{"formula": "wurtzite AlN with Mg on 37.5% of the cation sites and Mo on 12.5% of the cation sites", "case": "stress-free, one quasi-random Al24Mg18Mo6N48 cell, uniform polarization reversal through the layered hexagonal structure", "xc": "r²SCAN+rVV10", "remark": "not checked against measurements; an electronic state is unsure; a structure has almost no gap, so the k-mesh may be too coarse; a structure wasn't relaxed in its final electronic state; sensitive to the k-mesh or electronic state", "switching barrier [meV per formula unit]": 35.4, "energy of the reversed state relative to the start, with the dopants left in place [meV per formula unit]": 22.6}
{"formula": "polar Pca2₁ HfO2 containing Gd on 6.25% of cation sites together with compensating O-site vacancies on 1.56% of O sites", "case": "(111) film biaxially strained by -2%, one Hf30Gd2O63 SQS, P reversal in 32 f.u., lowest path found, path unconstrained", "xc": "r²SCAN+rVV10", "remark": "not checked against measurements", "switching barrier [meV per formula unit]": 38.6}
{"formula": "polar Pca2₁ phase of ZrO2 with 3.12 cat.% Sr and 6.25 cat.% Nb", "case": "stress-free, one SQS (Zr29Nb2SrO64), homogeneous switching, polar layers become spacers and spacers become polar", "xc": "r²SCAN+rVV10", "remark": "not checked against measurements", "switching barrier [meV per formula unit]": 33.8, "energy of the reversed state relative to the start, with the dopants left in place [meV per formula unit]": -0.6, "spontaneous polarization (half the charge switched along c) [μC/cm²]": 53.5}
{"formula": "Pca2₁ Hf0.5Zr0.5O2 with 12.5% Ti on the cation sites", "case": "(111) film biaxially strained by -2%, one Hf14Zr14Ti4O64 SQS, P reversal in 32 f.u., lowest path found, path unconstrained", "xc": "LDA", "remark": "not checked against measurements", "switching barrier [meV per formula unit]": 19.3}